Simulation summary

Pbcn HfO2 (111) slab in vacuum (5 cation layers), orientation referred to a 4.9 Å × 5.7 Å × 5.2 Å cell, in-plane strain ε_xx = ε_yy = -1.5%, uncovered faces
functional: r2SCAN+rVV10
remark: not checked against measurements; it may have no barrier to the lower form; only metastable
surface stress f_xx (x along the 7.04 Å cell edge, tensile > 0): 7.09 N/m
tension-positive surface stress at right angles to the cell's 7.04 Å side: 7.29 N/m
absolute in-plane shear surface stress parallel to the 7.04 Å cell edge: 2.45 N/m